Computed values

Formula  Space group  Functional  Rigidity modulus [GPa]  Tensile modulus [GPa]
HfTi3N4  I4/mmm  r²SCAN  188  462
Sc3NbN4  P63/mmc  r²SCAN  185  444
tetragonal SmBe2Si2  I4/mmm  r²SCAN  36  97
Ce2Ta4C5  C2/m  r²SCAN  140  344
L12 MnPt3  Pm-3m  r²SCAN  93  247
rhombohedral Bi4FeAl3O12  R3c  r2SCAN+U  60  155
orthorhombic Cs3Sb4  Cmcm  r²SCAN  5  12
monoclinic KHf2Ti2N5  C2/m  GGA-PBEsol  118  292
rhombohedral Na2Pb2TeSe2  R-3m  r²SCAN  19  49
monoclinic In2Te2Se  Cc  r2SCAN+rVV10  13  32
tetragonal K2Li4SrGe24P24  P4/m  r2SCAN+rVV10  22  53
Mn7SiSb2  I4mm  r²SCAN  39  100
Pd3CuS  Cc  r²SCAN  40  110
ThMo6Se8  R-3  r²SCAN  50  126
MgCoCrO4  Imma  r²SCAN  78  206
triclinic LaLuB2O6  P-1  r²SCAN  87  222